Simulation summary

At the PBEsol level, a 5-atom Ru cluster on θ-TaN(0001), with a full layer of NH in the places of the next N (remark: an idealized termination; the same calculation in r2SCAN+rVV10 missed its lab check; reactions weren't searched for, so a lower one may exist) shows an energy of a form that breaks surface bonds, relative to the lowest intact form of -1.29 eV.